## GaN (wurtzite), Si content 18.8% of cation sites, compensating cation vacancies 6.25% of cation sites, zero external stress, random alloy modelled by one Ga₃₆Si₉N₄₈ SQS
HSE06 results
remark: not checked against measurements
square of the thickness-mode electromechanical coupling factor kt: 1.8 %

## cubic Ir (No. 225), pair of substitutional aluminum (replacing iridium) and interstitial nitrogen atoms, supercell of 108 sites, pair distance 3.24 Å, 2 shared host neighbours, N with 4 neighbouring Ir
r2SCAN results
nearest N–Ir separation: 1.90 Å

## tetragonal polymorph of ZrO₂ (P42/nmc) with 3.12% of its cation sites taken by Lu and 3.12% by Ta, zero external stress, random alloy modelled by one Zr₃₀LuTaO₆₄ SQS
HSE06 results
remark: the same calculation in r2SCAN+rVV10 missed its lab check; functionals disagree widely
mean static dielectric constant at fixed strain: 87.7
lowest principal clamped static permittivity ε^S: 22.2
ε2^S (static, ε1^S ≤ ε2^S ≤ ε3^S, principal values): 97.3
highest principal static k value at fixed strain: 143.8

## gas-phase SiCl₂⁺ production via e⁻ + SiCl₂(PH₃) → SiCl₂⁺ + PH₃ + 2e⁻
r²SCAN-D4//ωB97X-D3(BJ) results
remark: not checked against measurements
thermodynamic energy threshold E_thr at 0 K: 9.74 eV

## I⁺ + Co + 2e⁻ channel in the electron ionization of gas-phase CoI
ωB97M-V//ωB97X-D3(BJ) results
remark: not checked against measurements; includes a large, rough spin-orbit shift
thermodynamic energy threshold E_thr at 0 K: 13.25 eV

## the reaction SiBr3* → SiBr2* + Br* on Mo(110)
harmonic transition-state theory on optB88-vdW//rev-vdW-DF2 results
remark: the same calculation in rev-vdW-DF2 missed its lab check on barriers; the saddle is mainly another motion than the bond's breaking; further bonds break past the saddle
log₁₀ of the forward rate constant kf (s⁻¹) at 200 °C: 11.9
log₁₀ of the forward rate constant kf (s⁻¹) at 300 °C: 12.0
log₁₀ of the forward rate constant kf (s⁻¹) at 400 °C: 12.0
log10 of the reverse rate coefficient in s⁻¹ per surface site at 300 °C, for unit coverages of the reacting species: -3.7

## interstitial N at the metastable form of the coincidence interface of Al-terminated θ-CuAl2(001) with Ta-terminated WC-type TaN(0001), one solute atom per 1.08 nm², matched at 3:15 surface cells, rotated by 15°, TaN strained by 0.1% and -3.7%
RPBE results
remark: not checked against measurements; an idealized interface, with no sites tried inside the TaN; the clean interface may be only metastable
minimum segregation energy over all sites, referenced to an interstitial site in bulk CuAl₂ (negative = attractive): -0.51 eV

## Mo in place of one Ni atom 0.7 Å below the Si-terminated NiSi2(111) surface
rev-vdW-DF2 results
vertical position of Mo above the clean surface's outermost atoms: -0.45 Å
shift of Mo from its lattice site: 0.27 Å
r(Mo–nearest Si): 2.48 Å
Bader effective charge of Mo: 0.01 e
maximum atomic displacement d_max in the host: 0.36 Å

## isolated neutral Ge–Pb atom pair, lowest-energy spin-unrestricted solution found
scalar-relativistic CCSD(T) results
remark: unlike r2SCAN's
difference between the numbers of majority- and minority-spin electrons at 2 Å: 0.00

## gas-phase abstraction Ir(EtCp)(chd) + OH → Ir(cyclo[C(CH2CH2)CHCHCHCH])(chd) + H2O, chd: 1,3-cyclohexadiene
r²SCAN-D4//ωB97X-D3(BJ) results
remark: the same calculation in ωB97M-V missed its lab check on transition metals' reaction enthalpies
reaction enthalpy ΔHr (298 K): -76.6 kJ mol⁻¹

## perovskite SrTiO3, (001) film clamped to the lattice of BaSnO3, space group Ima2
HSE06 on r²SCAN+rVV10 geometries results
remark: not checked against measurements
calculated energy gap: 4.37 eV

## cubic GaAs (No. 216), Zn_i at the 30° As-core Shockley partial, Burgers vector 1/6⟨112⟩, line along ⟨110⟩, glide plane (111), core structure: glide set, with its core atoms paired along the line, one defect per 16.0 Å of line
r2SCAN results
dNN(Zn) at the dislocation core, q = 0: 2.32 Å
net atomic charge of Zn at the dislocation core from Löwdin population analysis, charge state 0: 1.20 e
core-centre distance of the minimum-energy site, charge 0: 1.0 Å
excess Voronoi volume of its most stable site in the clean dislocation core, for charge state 0: 3.0 %